Computed values

Task: estimate the HSE06 hybrid DFT result for FePd3Ag [Cmcm].
Answer: E_f -0.2 eV atom⁻¹

Task: estimate the r2SCAN+rVV10 result for Ta4Cr2C3 (tantalum chromium carbide) [P3m1, No. 156].
Answer: E_f -0.4 eV atom⁻¹

Q: What does HSE06 hybrid DFT give for intermetallic Ca3LaPd4 [P4/mmm, No. 123] (remark: doubtful: it includes the strain energy of another functional's geometry)?
A: The E_f is -0.8 eV atom⁻¹.

Task: estimate the MACE-MPA-0+D3(BJ) (machine-learned potential) result for C5H4N2O2 [P21/m].
Answer: E_f -0.4 eV atom⁻¹